First-principles data

| Compound | Space group | Case | Functional | Remark | Result |
|---|---|---|---|---|---|
| wurtzite GaN | P63mc | Ca on Ga's site next to Mn on Ga's site, charge -1, spin 2, about Cs symmetry, nucleus: Ga with 4 N at 1.94 to 1.95 Å, 3.12 Å from the atom with the most spin, mean of 2 alike | PBEsol on HSE06 geometries | - | integrated spin magnetization in the atom's Voronoi volume 0.006 electrons |
| loss of one H atom from adsorbed SiH4 to the Ru(10-15) surface, leaving SiH3* and H*, at a silicon precoverage of 5.9 atoms per nm² | - | surface cell area 1.35 nm² | rev-vdW-DF2 | this method missed its lab check on clean surfaces' barriers; it may split as it lands; no saddle was found on the path | energy barrier of the proposed pathway from the adsorbed reactant 0.00 eV |
| C | Fd-3m, No. 227 | Al_C-C_i, charge -2, Cs symmetry, local vibrational mode: the 5th highest of 5 found about its light atoms, mostly of atoms other than the defect's C | DFT (r2SCAN) | the defect has a further local mode, which wasn't calculated | harmonic isotopic shift Δν relative to ¹²C on ¹³C labeling of the defect's C atom -2.1 1/cm |
| amorphous SiOₓ with x = 1.5 (modelled as Si44O66) | - | reaction Si-Si + H2 → Si-H + H-Si of one molecule with one Si-Si bond, at one 2.41 Å bond picked as typical, with the attacked Si bonded to 4 Si, and the leaving Si to 2 O and 2 Si at angles of 102°, 110° and 118° to the bond | PBE0-D3(BJ) on r2SCAN+rVV10 geometries | barely checked against measurements; the glass is a bond-switching model; other bonds change too; probably about 0.2 eV too low, to judge by coupled cluster on molecules | transition state energy E_TS (referenced to the free gas and pristine glass) 2.20 eV; activation energy E_a from the lowest-energy pre-reaction state at the bond 2.37 eV |
| gas-phase abstraction Pt(CH3)2(cod) + O → Pt(CH2)(CH3)(cod) + OH | - | cod: 1,5-cyclooctadiene | ωB97M-V//ωB97X-D3(BJ) | this method missed its lab check on transition metals' reaction enthalpies | 298 K reaction enthalpy -24.8 kJ mol⁻¹; ΔG_rxn (100 °C, 1 bar) -36.2 kJ mol⁻¹; ΔG_rxn (200 °C, 1 bar) -39.5 kJ mol⁻¹; ΔG_rxn (300 °C, 1 bar) -43.0 kJ mol⁻¹; ΔG_rxn (400 °C, 1 bar) -46.4 kJ mol⁻¹ |
| zinc-blende GaSb | - | N_Sb center, charge state q = 0 | r2SCAN + T-matrix and Boltzmann transport | this method missed its lab check | lattice contribution to the thermal conductivity at 300 K with 1 × 10¹⁷ defects per cm³ 36.2 W m-1 K-1; phonon heat conductivity for 1 × 10¹⁸ defects per cubic centimetre at 300 K 35.9 W m-1 K-1; lattice thermal conductivity κ_l (300 K, 1e19 defects/cm³) 33.5 W m-1 K-1; lattice heat conductivity for 1 × 10²⁰ defects per cubic centimetre at 300 K 22.7 W m-1 K-1; lattice thermal conductivity κ_L (300 K, 1e21 defects/cm³) 9.32 W m-1 K-1 |
| fourth intermediate in the aqueous oxidation of the Ge-Si bond of GeH(OH)2-SiH3 (a cluster model of SiGe) by H2O2 with HF | - | 3 further explicit waters, etchant at 1 mol/L, its parts already together, multistep oxidation; at this point: with the bond broken and nothing in its place | ωB97M-V/SMD//B3LYP-D4 | - | IAO charge on the central Ge atom 0.52 e; intrinsic atomic orbital (IAO) charge of the departing silicon 1.03 e |
| HfZrO4 | Pc, No. 7 | Y_Hf-Y_Zr, polar orthorhombic phase, Hf and Zr in alternate (001) planes, charge -1, spin 1/2, about C1 symmetry, nucleus: Y with 7 O at 2.20 to 2.34 Å, part of the defect, 3.9 Å from the atom with the most spin | PBEsol on HSE06 geometries | this charge is never the stable one; the isotropic part lacks core polarization | ⁸⁹Y isotropic hyperfine coupling constant 0.85 MHz; Y-89 axial HFCC b (A∥ = a_iso + 2b) -0.03 MHz |
| the aqueous cleavage of the Si-O bond of Si(OH)F2-OH by water (helped by H3PO4) | - | 3 further explicit waters, etchant at 1 mol/L, associative path | ωB97M-V/SMD//B3LYP-D4 | this method missed its lab check | first transition-state free energy referenced to the reactants at infinite separation (silicon–oxygen bond formation, 25 °C) 38.1 kJ mol⁻¹; relative Gibbs energy of intermediate 1 (adduct, 25 °C, separated reactants = 0) 34.8 kJ mol⁻¹; Gibbs energy ΔG of transition state 2 (transfer of hydrogen) relative to the infinitely separated reactants at 25 °C 39.9 kJ mol⁻¹; free energy of adduct intermediate IM3 with respect to the isolated reactants at 25 °C 27.8 kJ mol⁻¹; ΔG‡ of TS4 (Si–O bond scission) measured from the separated reactants at 25 °C 30.2 kJ mol⁻¹; G_rel of the product complex (25 °C, reference: infinitely separated reactants) 11.8 kJ mol⁻¹ |
| zinc-blende GaP | F-43m, No. 216 | B_i center | hybrid DFT (HSE06) | a lower state may be missing; this method missed its lab check | (+/-) CTL above the VBM 1.46 eV; (+/-) CTL below the CBM 0.80 eV |
| gas-phase dissociative electron attachment e⁻ + ScH(iPr)2 → ScH(iPr)⁻ + iPr | - | - | PBE0-D3(BJ)//ωB97X-D3(BJ) | not checked against measurements | thermochemical threshold at 0 K 1.96 eV |
| pristine Ir(111) | - | ordered monolayer of the phosphonic acid C7H9O3P (R-PO(OH)2 → RPO3H* + ½ H2, R = benzyl) | r2SCAN+rVV10 on rev-vdW-DF2 geometries | not checked against measurements; a thicker slab probably binds a little more strongly; a small difference, which magnifies errors | energy change per molecule added on taking the packing density from 3.93 to 4.49 per nm² (negative if energy is released) -0.6 eV; energy change per molecule added on taking the packing density from 4.49 to 5.24 per nm² (negative if energy is released) -0.5 eV |